Calculated properties

PBEsol on HSE06 geometries predicts that the Co_{Ti} defect in anatase titanium(IV) oxide [I4₁/amd] (0 charge state, S = 1/2, near-C2v symmetry) (remark: a lower, rearranged state exists) has a net spin on all the Co atoms of 0.72 electrons, a net spin on all the O atoms of 0.28 electrons and a net spin on all the Ti atoms of 0.00 electrons.